Q: What does PBEsol give for tetragonal hafnium dioxide (-1.5% uniaxial strain parallel to [001])?
A: The energy relative to the unstrained cell is 2.786 meV/atom and the uniaxial stress, positive in tension is -5.264 GPa.

Task: estimate the LDA result for rhombohedral NaYAsBr (R3m) (ε_biax = +1% in the (0001) plane).
Answer: energy relative to the unstrained cell 1.335 meV/atom and mean in-plane stress, positive in tension 0.836 GPa